Y5Zn4Al (110) surface in P4/mmm, Y5Zn4Al-terminated, with Y5Zn4Al beneath; r2SCAN meta-GGA; surface energy 1.2 J/m²
usovite (Ba2CaMgAl2F14), (100) surface plane, F-terminated, with Ba beneath; r2SCAN meta-GGA; surface energy 0.6 J/m²